First-principles data

B3LYP-D4/C-PCM with 12 explicit outer waters gives [WOF₄(H₂O)]⁻(aq) (octahedral, doublet) a mean distance from tungsten to the coordinated fluorine atoms of 1.982 angstrom, an average W=O bond length of 1.715 angstrom, a mean W–O(H2O) bond length of 2.224 angstrom, a number of H-bonds donated to outer-shell waters of 2 and a total number of HBs accepted from the outer solvating waters of 5.